First-principles data

gaseous CuCl(C2Me2), name: (2-butyne)chlorocopper
functional: ωB97M-V without VV10//ωB97X-D3(BJ)
remark: not checked against measurements
average static electronic dipole polarizability: 12.7 Å^3

gaseous AlOCl2, name: dichlorooxoaluminium
functional: ωB97M-V without VV10//ωB97X-D3(BJ)
remark: not checked against measurements
average static electronic dipole polarizability: 7.82 Å^3